Calculated properties

We ran r²SCAN on La₃Cd₂As₆ (space group No. 12) (crystal structure from r²SCAN, cell edges b, c, a in order of increasing length) and found that its average Fermi velocity is 12.6 ×10⁵ m/s.